DFT results

With PBEsol on HSE06 geometries, we obtain for the point defect Cᵢ in beta-Si₃N₄ (charge +3, spin 1/2, about Cs symmetry, nucleus: Si with 4 N at 1.70 to 1.86 Å, 2.83 Å from the atom with the most spin, mean of 2 alike) a net spin on the atom (in its Voronoi cell) of 0.013 electrons. Calculations on the point defect Nᵢ in β-SiC (3C polytype, charge +2, spin 1/2, about C2v symmetry, nucleus: Si with 4 C at 1.84 to 1.89 Å, 2.65 Å from the atom with the most spin, mean of 2 alike) with r²SCAN on HSE06 geometries yield a net spin on the atom (in its Voronoi cell) of 0.058 electrons. Calculations on In on Si's site next to a vacancy of Si in diamond cubic Si in Fd-3m (charge -2, spin 1/2, about C2h symmetry, nucleus: Si with 4 Si at 2.35 to 2.37 Å, 2.35 Å from the atom with the most spin, mean of 4 alike) with DD-PBE0 on HSE06 geometries yield a net spin on the atom (in its Voronoi cell) of 0.018 electrons. Calculations on the point defect Feᵢ in monoclinic HfO₂ (charge -1, spin 1/2, about C1 symmetry, nucleus: Fe with 4 O at 1.95 to 2.20 Å and 5 Hf at 2.55 to 2.74 Å, part of the defect and with the most spin) with DD-PBE0 on HSE06 geometries yield a net spin on the atom (in its Voronoi cell) of 1.535 electrons. With r²SCAN on HSE06 geometries, we obtain for vanadium replacing Si in alpha-quartz SiO₂ (charge -1, spin 1, about C2 symmetry, nucleus: Si with 4 O at 1.58 to 1.63 Å, 3.16 Å from the atom with the most spin, mean of 2 alike, the lower in isotropic coupling's size of 2 such) a net spin on the atom (in its Voronoi cell) of 0.005 electrons. With DD-PBE0 on HSE06 geometries, we obtain for a nearest-neighbor V_Si–P_Ge pair in zinc-blende Si₀.₅Ge₀.₅ in F4̄3m, No. 216 (an ordered alloy, charge -2, spin 1/2, about Cs symmetry, nucleus: P with 3 Si at 2.30 Å, part of the defect, 3.66 Å from the atom with the most spin) a net spin on the atom (in its Voronoi cell) of 0.006 electrons.